Calculated properties

compound & system & theory & remark & result \\
\hline
OH adsorbed on Rh(211) with an C precoverage of 7.5 nm⁻² & surface cell area 1.07 nm² & rev-vdW-DF2 & this method missed its lab check on clean surfaces; the surface itself rearranges; the search may have missed a lower arrangement of the layer; may include a further rebuilding of the surface & formation energy referenced to gas-phase H2O and H2 -0.21 eV; change in adsorbate binding energy from the clean surface (positive = weakened, negative = strengthened) 0.37 eV \\
Ta(CH3)(NH)Cl adsorbed on the N termination of epsilon-TaN(10-11) & - & optB88-vdW//rev-vdW-DF2 & the same calculation in rev-vdW-DF2 missed its lab check; some starts fell apart, so it may be short-lived & formation energy w.r.t. Ta(s) + CH4(g) + HCl(g) + NH3(g) + H2(g) -4.09 eV \\
SiH3SiH2 adsorbate on the Si termination of NbSi2(10-12) with an existing N(CH3)2 adlayer (3.9 N(CH3)2 nm⁻²) & surface cell area 1.53 nm² & rev-vdW-DF2 & this method missed its lab check on clean surfaces; the surface itself rearranges; the layer rearranges into a higher form than its reference, and a lower one may exist; an adsorbed state may be short-lived & formation energy referenced to gas-phase SiH4 and H2 -0.80 eV; change in adsorbate binding energy from the clean surface (positive = weakened, negative = strengthened) 0.64 eV \\
hfac adsorbed on Ir(100) & hfac: hexafluoroacetylacetonate & r²SCAN+rVV10//rev-vdW-DF2 & the same calculation in rev-vdW-DF2 missed its lab check & formation energy relative to H2O(g), CH4(g), HF(g) and H2(g) 8.08 eV \\